Calculated properties

Compound	System	Method	d(N–N) [Å]	N-C bond distance [Å]	Vertical position with respect to the top non-H surface atom prior to adsorption [Å]
(0001) surface of β-Si3N4 with NH2 and NH coverages of 6.0 and 6.0 nm⁻²	N atom (in a molecule with no bond to the surface; bonded to N and C) of intact adsorbed benzotriazole, adsorbed at a surface density of 0.67 × 10¹⁴ per cm²	r2SCAN+rVV10	1.30	1.37	3.2